Calculated properties

Calculations on a neutral N vacancy in delta′-NbN in P63/mmc (36-atom cell, N-rich) with PBEsol yield a defect formation energy of 3.16 eV.

Calculations on a sheet of Al2GaSe2S with PBE yield an ionization energy of 5.92 eV.

With RPBE, we obtain for Li2ClI in R-3m a computed E_gap of 3.55 eV.

With PBEsol, we obtain for a 2D sheet of Zr2HfSeS5 a mean nearest-neighbour distance of 2.548 angstrom, a thickness excluding van der Waals radii of 3.069 angstrom, a unit cell dimension a of 6.297 angstrom, a lattice parameter b of 10.91 angstrom, a mean Hf–neighbor distance (6 nearest neighbors) of 2.553 angstrom and a mean Zr–neighbor distance (6 nearest neighbors) of 2.569 angstrom.

Calculations on a phosphorus-on-sulfur substitution in a sheet of Nb2CS2 (doped with 12.5% phosphorus) with PBEsol (remark: doubtful) yield a workfunction of 5.87 eV.

Calculations on neutral antisite selenium on the magnesium sublattice in Zn2MgS2Se in P3m1 (+1.5% biaxial strain in the (0001) plane of the ordered structure, 24-atom supercell) with PBE yield a mean radial displacement of the defect's first coordination shell (positive outward) of 0.128 angstrom and a largest displacement of a host atom of 0.169 angstrom.

With PBEsol, we obtain for a (110) slab of MnTi2Ca2O8 in C2/m (film 5.2 angstroms in thickness) a mean nearest-neighbour distance of 1.899 angstrom, a slab thickness between the outermost nuclei of 4.006 angstrom and a minimum atomic pair distance r_min of 1.726 angstrom.

Calculations on cubic Cs3AlF6 in Fm-3m with r2SCAN yield a computed largest eigenvalue gap in the neighborhood of the Fermi level of 7.395 eV and a computed energy separation between the highest filled and lowest empty states of 7.395 eV.